DFT results

* tetragonal rutile SnO₂, C substituting for O, net spin 0 μB at charge +4 and 1 μB at charge +3, in a metastable form at charge +4 and +3: HSE06 (remark: it has rearranged away from the named sites; one charge is never the lowest (negative U); the same atoms are lower as another defect; such energies were too low in their lab check) optical ionization energy (vertical) for electron detrapping from charge +3 2.32 eV, vertical emission energy for radiative hole capture at charge state +3 0.54 eV
* ordered Hf₀.₅Zr₀.₅O₂ (space group Pc), Mg–H defect pair (Mg_Hf–Hᵢ), net spin 1 μB at charge +2 and 0 μB at charge +1, in a metastable form at charge +1: r2SCAN (remark: one charge would lose its carrier to a band; the host also self-traps holes; such energies were too low in their lab check) vertical photoionization energy for hole emission from charge state +2 1.02 eV
* c-Si, Zn–C defect pair (Zn_Si–Cᵢ), net spin 1 μB at charge -1 and 0 μB at charge -2, in a metastable form at charge -1: DD-r2SCAN (remark: the same atoms are lower as another defect; such values missed their lab check) optical ionization energy (vertical) for electron detrapping from charge -2 0.24 eV, vertical emission energy for radiative hole capture at charge state -2 0.91 eV, vertical photoionization energy for hole emission from charge state -1 1.10 eV
* rutile TiO2 (space group P42/mnm), Ni on Ti's site, net spin 0 μB at charge 0 and 1 μB at charge -1: r2SCAN (remark: the same atoms are lower as another defect; the spin is unsure; a lower electronic state was found; depends on the cell's size; the host also self-traps holes; such energies were too low in their lab check) vertical photoionization energy for hole emission from charge state 0 1.15 eV
* alpha-quartz SiO₂, P–P defect pair (P_Si–P_Si), net spin 1 μB at charge -1 and 0 μB at charge -2, in a metastable form at charge -2: HISS (remark: one charge is never the lowest (negative U); it has rearranged away from the named sites; such values missed their lab check) optical ionization energy (vertical) for electron detrapping from charge -2 4.15 eV, vertical emission energy for radiative hole capture at charge state -2 4.83 eV
* hexagonal La2O3 (space group P-3m1), N on O's site, net spin 1 μB at charge +6 and 0 μB at charge +5, in a metastable form at charge +5: HISS (remark: it has rearranged away from the named sites; one charge is never the lowest (negative U); an unsure charge correction; the host also self-traps holes; such values missed their lab check) vertical photoionization energy for hole emission from charge state +6 2.76 eV
* cubic In₂O₃, F–vacancy defect pair (F_O–Va_In), on the In site with 6 O neighbours at a mean 2.19 Å, net spin 1 μB at charge -1 and 0 μB at charge -2: HSE06 (remark: one charge is never the lowest (negative U); such energies were too low in their lab check) optical ionization energy (vertical) for electron detrapping from charge -2 1.93 eV
* monoclinic Ga₂O₃, N–vacancy defect pair (N_O–Va_Ga), on the Ga site with 4 O neighbours at a mean 1.84 Å and the O site with 3 Ga neighbours at a mean 1.87 Å, net spin 0 μB at charge +2 and 1 μB at charge +1: r2SCAN (remark: one charge is never the lowest (negative U); the same atoms are lower as another defect; it has rearranged away from the named sites; such energies were too low in their lab check) optical ionization energy (vertical) for electron detrapping from charge +1 2.78 eV
* beta-Si₃N₄, Tc substituting for Si, net spin 0 μB at charge -3 and 1 μB at charge -4, in a metastable form at charge -4: HSE06 (remark: one charge is never the lowest (negative U); an unsure charge correction; such energies were too low in their lab check) optical ionization energy (vertical) for electron detrapping from charge -4 1.23 eV, vertical emission energy for radiative hole capture at charge state -4 4.54 eV
* sinoite (Si₂N₂O), Bi substituting for Si, net spin 1 μB at charge -2 and 0 μB at charge -3, in a metastable form at charge -2: HSE06 (remark: it has rearranged away from the named sites; one charge is never the lowest (negative U); the same atoms are lower as another defect; such energies were too low in their lab check) optical ionization energy (vertical) for electron detrapping from charge -3 2.41 eV, vertical emission energy for radiative hole capture at charge state -3 4.18 eV
* wurtzite GaN (space group P6₃mc), F–Ge defect pair (F_N–Ge_Ga), net spin 0 μB at charge +3 and 1 μB at charge +2: HISS (remark: one charge is never the lowest (negative U); the pair isn't bound at some charges; such values missed their lab check) optical ionization energy (vertical) for electron detrapping from charge +2 3.69 eV, vertical emission energy for radiative hole capture at charge state +2 0.36 eV
* cubic Y₂O₃ (space group Ia-3), Ni substituting for Y, on the Y site with 6 O neighbours at a mean 2.28 Å, net spin 1 μB at charge -2 and 0 μB at charge -3, in a metastable form at charge -3: HISS (remark: it has rearranged away from the named sites; a lower electronic state was found; one charge would lose its carrier to a band; such values missed their lab check) optical ionization energy (vertical) for electron detrapping from charge -3 1.30 eV
* monoclinic HfO2 (space group P21/c), interstitial Fe, net spin 2 μB at charge 0 and 1 μB at charge -1: DD-r2SCAN (remark: a lower electronic state was found; such values missed their lab check) optical ionization energy (vertical) for electron detrapping from charge -1 1.66 eV
* monoclinic ZrO2 (space group P21/c), Pt on Zr's site, net spin 1 μB at charge -3 and 0 μB at charge -4, in a metastable form at charge -4: r2SCAN (remark: one charge is never the lowest (negative U); it has rearranged away from the named sites; such energies were too low in their lab check) optical ionization energy (vertical) for electron detrapping from charge -4 1.81 eV
* 4H-SiC (space group P63mc), S on C's site next to interstitial N, on the hexagonal site of C, net spin 0 μB at charge +1 and 1 μB at charge 0, in a metastable form at charge 0: r2SCAN (remark: one charge is never the lowest (negative U); such energies were too low in their lab check) optical ionization energy (vertical) for electron detrapping from charge 0 0.77 eV, vertical emission energy for radiative hole capture at charge state 0 1.83 eV
* monoclinic InGaZnO₄ (space group P2/m), N–Zn defect pair (N_O–Zn_Ga), with its cations ordered, on the O site with 1 Ga + 3 In neighbours at a mean 2.15 Å, net spin 1 μB at charge +3 and 2 μB at charge +2, in a metastable form at charge +2: DD-r2SCAN (remark: it has rearranged away from the named sites; an unsure charge correction; such values missed their lab check) optical ionization energy (vertical) for electron detrapping from charge +2 1.84 eV, vertical emission energy for radiative hole capture at charge state +2 2.24 eV
* zinc-blende GaAs, C–vacancy defect pair (C_As–Va_Ga), net spin 0 μB at charge 0 and 1 μB at charge -1, in a metastable form at charge -1: HSE06 (remark: the same atoms are lower as another defect; the pair isn't bound at some charges; such energies were too low in their lab check) optical ionization energy (vertical) for electron detrapping from charge -1 0.61 eV, vertical emission energy for radiative hole capture at charge state -1 0.74 eV